First-principles data

According to DFT-LDA, NNi6Zn2 (space group P4/mmm) (remark: doubtful: it includes the strain energy of another functional's geometry) has a heat of formation of -0.30 eV per atom.
At the r2SCAN+rVV10 level, B2F2O3Sr (space group P31m) (remark: doubtful) shows a directionally averaged hole effective mass (harmonic mean) of 1.749 m0.
According to EAM (force field), Co4Ni4Pt (space group I4/mmm) (remark: without LO-TO splitting) has an ω_max(Γ) of 282 cm-1.
At the r2SCAN meta-GGA level, Cu12FeIn3 (space group P4/mmm) (+4.5% [100] uniaxial strain) shows a net spin moment of 0.18 μ_B/atom.